Computed values

At the DFT (r2SCAN) level, vacancy-mediated Ge diffusion on the Al sublattice in zinc-blende aluminum arsenide (path: the lowest for long-range travel, charge -2) (remark: not checked against measurements) shows a migration barrier at a hydrostatic volumetric strain of -1.5% of 2.102 eV, a migration barrier at a hydrostatic volumetric strain of +1.5% of 2.093 eV, an Em at -2% biaxial (001) in-plane strain, most favourable orientation of 1.908 eV, an Em at +2% biaxial (001) in-plane strain, most favourable orientation of 1.960 eV, an activation energy for migration in the most favorable orientation, uniaxially stressed along [110] to -1% strain of 2.046 eV and an activation energy for migration in the most favorable orientation, uniaxially stressed along [110] to +1% strain of 2.062 eV.